Simulation summary

## K2Tl4O7 [P-31m]
DFT-r2SCAN results
principal EFG component V$_{zz}$ at the K site: -2.73 ×10²¹ V/m²
potassium electric field gradient (EFG) asymmetry parameter: 0.00
magnitude of the K quadrupole coupling constant: 3.99 MHz
highest K NQR frequency: 1.99 MHz

## green phase Y211
r2SCAN+U results
principal EFG component V$_{zz}$ at the Ba site: 11.4 ×10²¹ V/m²
barium electric field gradient (EFG) asymmetry parameter: 0.01
magnitude of the Ba quadrupole coupling constant: 64.8 MHz
highest Ba NQR frequency: 32.4 MHz
principal EFG component V$_{zz}$ at the Cu site: -13.5 ×10²¹ V/m²
copper electric field gradient (EFG) asymmetry parameter: 0.02

## hafnium monosulfide [I4$_{1}$md]
DFT-r2SCAN results
principal EFG component V$_{zz}$ at the Hf site: 6.29 ×10²¹ V/m²
hafnium electric field gradient (EFG) asymmetry parameter: 0.47
magnitude of the Hf quadrupole coupling constant: 512 MHz
highest Hf NQR frequency: 107 MHz
principal EFG component V$_{zz}$ at the S site: 1.85 ×10²¹ V/m²
sulfur electric field gradient (EFG) asymmetry parameter: 0.60

## C$_{4}$H$_{4}$IN$_{3}$ [Cmce]
r2SCAN+rVV10 results
principal EFG component V$_{zz}$ at the I site: 113 ×10²¹ V/m²
iodine electric field gradient (EFG) asymmetry parameter: 0.13
magnitude of the I quadrupole coupling constant: 1884 MHz
highest I NQR frequency: 563 MHz

## ZnNaAs [P4/nmm]
DFT-r2SCAN results
principal EFG component V$_{zz}$ at the Na site: 0.01 ×10²¹ V/m²
sodium electric field gradient (EFG) asymmetry parameter: 0.00
magnitude of the Na quadrupole coupling constant: 0.024 MHz
highest Na NQR frequency: 0.012 MHz
principal EFG component V$_{zz}$ at the Zn site: -0.92 ×10²¹ V/m²
zinc electric field gradient (EFG) asymmetry parameter: 0.00

## RuLa$_{2}$Ba$_{4}$SbO$_{12}$ [C2/m]
DFT-r2SCAN results
principal EFG component V$_{zz}$ at the La site: -2.79 ×10²¹ V/m²
lanthanum electric field gradient (EFG) asymmetry parameter: 0.66
magnitude of the La quadrupole coupling constant: 13.9 MHz
highest La NQR frequency: 2.84 MHz
principal EFG component V$_{zz}$ at the Ru site: -0.48 ×10²¹ V/m²
ruthenium electric field gradient (EFG) asymmetry parameter: 0.83

## Ag$_{2}$BaSiSe$_{4}$ [I222]
r2SCAN+rVV10 results
principal EFG component V$_{zz}$ at the Si site: 0.63 ×10²¹ V/m²
silicon electric field gradient (EFG) asymmetry parameter: 0.00
principal EFG component V$_{zz}$ at the Se site: 23.1 ×10²¹ V/m²
selenium electric field gradient (EFG) asymmetry parameter: 0.79

## diphosphorus pentasulfide [C2/c]
r2SCAN+rVV10 results
principal EFG component V$_{zz}$ at the P site: -4.64 ×10²¹ V/m²
phosphorus electric field gradient (EFG) asymmetry parameter: 0.09

## TaBaO$_{3}$ [Pm-3m]
DFT-r2SCAN results
principal EFG component V$_{zz}$ at the Ba site: 0.00 ×10²¹ V/m²
principal EFG component V$_{zz}$ at the Ta site: 0.00 ×10²¹ V/m²
principal EFG component V$_{zz}$ at the O site: 1.49 ×10²¹ V/m²
oxygen electric field gradient (EFG) asymmetry parameter: 0.00
magnitude of the O quadrupole coupling constant: 0.923 MHz
highest O NQR frequency: 0.277 MHz

## AlMgKSb$_{2}$ [C2/m]
r2SCAN+rVV10 results
principal EFG component V$_{zz}$ at the K site: -0.60 ×10²¹ V/m²
potassium electric field gradient (EFG) asymmetry parameter: 0.67
magnitude of the K quadrupole coupling constant: 0.870 MHz
highest K NQR frequency: 0.467 MHz
principal EFG component V$_{zz}$ at the Mg site: -0.70 ×10²¹ V/m²
magnesium electric field gradient (EFG) asymmetry parameter: 0.64

## MgAg$_{2}$K$_{3}$F$_{9}$ [P4/mmm]
DFT-r2SCAN results
principal EFG component V$_{zz}$ at the Ag site: -5.40 ×10²¹ V/m²
silver electric field gradient (EFG) asymmetry parameter: 0.00
principal EFG component V$_{zz}$ at the Mg site: -2.01 ×10²¹ V/m²
magnesium electric field gradient (EFG) asymmetry parameter: 0.00
magnitude of the Mg quadrupole coupling constant: 9.67 MHz
highest Mg NQR frequency: 2.90 MHz

## Ni$_{2}$SrP$_{2}$ [I4/mmm]
DFT-r2SCAN results
principal EFG component V$_{zz}$ at the Sr site: -1.11 ×10²¹ V/m²
strontium electric field gradient (EFG) asymmetry parameter: 0.00
magnitude of the Sr quadrupole coupling constant: 8.21 MHz
highest Sr NQR frequency: 1.37 MHz
principal EFG component V$_{zz}$ at the Ni site: 1.46 ×10²¹ V/m²
nickel electric field gradient (EFG) asymmetry parameter: 0.00

## SrBaAsBr [R3m]
r2SCAN+rVV10 results
principal EFG component V$_{zz}$ at the Br site: -3.14 ×10²¹ V/m²
bromine electric field gradient (EFG) asymmetry parameter: 0.00
magnitude of the Br quadrupole coupling constant: 23.5 MHz
highest Br NQR frequency: 11.7 MHz

## GaFe$_{6}$Ge [P-6m2]
DFT-r2SCAN results
principal EFG component V$_{zz}$ at the Ga site: -0.35 ×10²¹ V/m²
gallium electric field gradient (EFG) asymmetry parameter: 0.00
magnitude of the Ga quadrupole coupling constant: 1.43 MHz
highest Ga NQR frequency: 0.713 MHz
principal EFG component V$_{zz}$ at the Ge site: -0.46 ×10²¹ V/m²
germanium electric field gradient (EFG) asymmetry parameter: 0.00

## InPtPd$_{14}$ [Amm2]
DFT-r2SCAN results
principal EFG component V$_{zz}$ at the In site: -1.29 ×10²¹ V/m²
indium electric field gradient (EFG) asymmetry parameter: 0.62
magnitude of the In quadrupole coupling constant: 24.1 MHz
highest In NQR frequency: 3.89 MHz

## La$_{6}$CO$_{3}$N$_{2}$ [C2/m]
DFT-r2SCAN results
principal EFG component V$_{zz}$ at the C site: -0.11 ×10²¹ V/m²
carbon electric field gradient (EFG) asymmetry parameter: 0.30
principal EFG component V$_{zz}$ at the N site: 0.29 ×10²¹ V/m²
nitrogen electric field gradient (EFG) asymmetry parameter: 1
magnitude of the N quadrupole coupling constant: 0.144 MHz
highest N NQR frequency: 0.144 MHz